Calculated properties

Compound; Symmetry; Method; Remark; Result
triclinic C5H11F4N2P; P-1; r2SCAN+rVV10; -; "me* at 11° from [11−1] 1.5 m_0; me* at 8° from [1−10] 2.1 m_0; me* (16° from [001]) 3.0 m_0"
triclinic Ca3 Ge1 O9 Si2; P-1; r²SCAN; -; "2p orbital population per O atom (occupied states) 5.2; occupied O 2p band center relative to the valence band maximum -1.92 eV"
hexagonal Ac1 Ir1 Zn1; P63/mmc; r²SCAN; -; "real part ε1 of the complex permittivity for 633 nm light 2.2; ε2 at 633 nm 27"
rhombohedral Al1 Fe1 Mn1 Mo1 V1; R3m; r²SCAN; -; "3d orbital population per V atom (occupied states) 3.9; DOS-weighted average of E − EF over occupied V 3d states -2.15 eV; 4d orbital population per Mo atom (occupied states) 5.5; DOS-weighted average of E − EF over occupied Mo 4d states -2.62 eV; 3d orbital population per Mn atom (occupied states) 5.6; DOS-weighted average of E − EF over occupied Mn 3d states -3.03 eV"
C14 Laves phase DyMg2; P63/mmc; r²SCAN; metallic, and in good metals electrons carry most of the heat; "Wiedemann–Franz estimate of κe at room temperature 15 W/m-K; Pugh's ratio B/G 1.80; speed of sound (longitudinal) 4.16 km s⁻¹; transverse acoustic velocity 2.35 km s⁻¹; average elastic wave velocity vm 2.61 km s⁻¹; Debye temperature 263 K; minimum lattice contribution to the thermal conductivity 0.56 W/m-K"
orthorhombic Al1 Br5 Na2; Cmcm; r2SCAN+rVV10; -; "electron m* (∥ c) 0.44 m_0; me* along a 0.47 m_0; electron mass parallel to the b-axis 0.65 m_0"
trigonal Cd1 Mn1 O6 Pt1; P-31c; HSE; -; theoretical VBM–CBM gap 0.23 eV
orthorhombic Li1 Np1 O3 Rb1; Cmcm; r²SCAN; -; m(Np) 2.62 Bohr magnetons
trigonal As2 Sr3; P-3m1; r2SCAN+rVV10; -; "effective mass of electrons in the (001) plane 0.53 m_0; electron m* (∥ c) 0.44 m_0"
AgGa2O2(PO4); C2/c; HSE; -; theoretical VBM–CBM gap 3.94 eV
orthorhombic Ag3 F8 Si1; C222; r²SCAN; -; "volume dependence of the magnetic moment, ∂ln m/∂ln V 0.05; bulk modulus −V(∂P/∂V) 22.6 GPa"
monoclinic Ga1 I4 K1; P21/c; r2SCAN+rVV10; -; "3p orbital population per K atom (occupied states) 6.0; occupied K 3p band center relative to the valence band maximum -12.90 eV; 4s orbital population per Ga atom (occupied states) 1.1; occupied Ga 4s band center relative to the valence band maximum -6.72 eV; 4p orbital population per Ga atom (occupied states) 1.8; 5p orbital population per I atom (occupied states) 5.3"